DFT results

A nearest-neighbor La_Al–Si_Al pair in alpha-Al2O3 (ground-state configuration in each charge state) was studied in hybrid DFT (HSE06) (remark: the pair may not be bound; the supercell may bias an open shell's anisotropy; not checked against measurements), where its ΔE^f (q = +2, EF = Ev, hydrostatic, ΔV/V0 = -1.5%) equals 385 meV, its ΔE^f (q = +2, EF = Ev, hydrostatic, ΔV/V0 = +1.5%) equals -378 meV, its E_form(ε_biax = -2%) − E_form(ε_biax = 0), (001) plane, q = +2, EF = EV equals 1109 meV, its E_form(ε_biax = +2%) − E_form(ε_biax = 0), (001) plane, q = +2, EF = EV equals -621 meV, its change in defect formation energy at -1% strain under uniaxial stress along [100] for charge state +2, most favorable orientation, Fermi level at the VBM equals 167 meV and its change in defect formation energy at +1% strain under uniaxial stress along [100] for charge state +2, most favorable orientation, Fermi level at the VBM equals -144 meV. Rh_Zn in ZnO (ground-state configuration in each charge state) was studied in hybrid DFT (HSE06) (remark: not checked against measurements), where its ΔE^f (q = +1, EF = Ev, hydrostatic, ΔV/V0 = -1.5%) equals 113 meV, its ΔE^f (q = +1, EF = Ev, hydrostatic, ΔV/V0 = +1.5%) equals -113 meV, its E_form(ε_biax = -2%) − E_form(ε_biax = 0), (001) plane, q = +1, EF = EV equals 337 meV, its E_form(ε_biax = +2%) − E_form(ε_biax = 0), (001) plane, q = +1, EF = EV equals -329 meV, its change in defect formation energy at -1% strain under uniaxial stress along [100] for charge state +1, most favorable orientation, Fermi level at the VBM equals 62 meV and its change in defect formation energy at +1% strain under uniaxial stress along [100] for charge state +1, most favorable orientation, Fermi level at the VBM equals -33 meV. Within hybrid DFT (HSE06), a nearest-neighbor Al_Hf–Nb_Hf pair in monoclinic HfO2 (ground-state configuration in each charge state) (remark: the supercell may bias an open shell's anisotropy; not checked against measurements) is found to have a ΔE^f (q = -1, EF = Ev, hydrostatic, ΔV/V0 = -1.5%) of -105 meV, a ΔE^f (q = -1, EF = Ev, hydrostatic, ΔV/V0 = +1.5%) of 125 meV, an E_form(ε_biax = -2%) − E_form(ε_biax = 0), (001) plane, q = -1, EF = EV of -416 meV, an E_form(ε_biax = +2%) − E_form(ε_biax = 0), (001) plane, q = -1, EF = EV of 351 meV, a formation energy relative to the unstrained crystal at -1% strain under [100] uniaxial stress, charge -1, Fermi energy at the valence band edge of -1 meV and a formation energy relative to the unstrained crystal at +1% strain under [100] uniaxial stress, charge -1, Fermi energy at the valence band edge of 7 meV. Ga on Si's site next to interstitial O in 4H-SiC in P63mc (in its lowest form at each charge) was studied in hybrid DFT (HSE06) (remark: the pair may not be bound; not checked against measurements), where its ΔE^f (q = -1, EF = Ev, hydrostatic, ΔV/V0 = -1.5%) equals 320 meV, its ΔE^f (q = -1, EF = Ev, hydrostatic, ΔV/V0 = +1.5%) equals -313 meV, its E_form(ε_biax = -2%) − E_form(ε_biax = 0), (001) plane, q = -1, EF = EV equals 907 meV, its E_form(ε_biax = +2%) − E_form(ε_biax = 0), (001) plane, q = -1, EF = EV equals -1042 meV, its change in defect formation energy at -1% strain under uniaxial stress along [100] for charge state -1, most favorable orientation, Fermi level at the VBM equals -8 meV and its change in defect formation energy at +1% strain under uniaxial stress along [100] for charge state -1, most favorable orientation, Fermi level at the VBM equals -294 meV.